{"formula": "platinum monogermanide", "sg": "P6_3/mmc, #194", "xc": "revTPSS", "calculated density [g/cm³]": 13.17, "total DOS at the Fermi energy [per eV per atom]": 0.43}
{"formula": "Li2Ga2TiGeO8", "sg": "P222_1, #17", "xc": "r2SCAN", "calculated density [g/cm³]": 4.73, "energy relative to competing phases [meV per atom]": 44, "cohesion energy [eV atom⁻¹]": 5.21}
{"formula": "Si(CN2)2", "sg": "P-4n2", "xc": "r2SCAN", "calculated density [g/cm³]": 1.38, "energy relative to competing phases [meV per atom]": 215, "cohesion energy [eV atom⁻¹]": 5.80}
{"formula": "CsBa2TaNb2O10", "sg": "P4/mmm, #123", "xc": "r2SCAN", "calculated density [g/cm³]": 6.21, "energy relative to competing phases [meV per atom]": -7, "cohesion energy [eV atom⁻¹]": 6.47}